DFT results

A surface Cu atom (bonded to 9 Cu, and to Cl of the adsorbate; level with the adsorbate-free surface's top heavy atom; one of 3 alike) beside reacted ZnCl2 (split into ClZn (on Cu) and Cl (on Cu)) on bare (111)-oriented copper surface (θ = 1.14 nm⁻²) was studied in r²SCAN+rVV10 (remark: other products may be lower), where its minimum Cu–Cu bond length equals 2.48 angstrom, its max. Cu-Cu bond distance equals 2.62 angstrom and its bond length between surface Cu and adsorbate Cl equals 2.34 angstrom.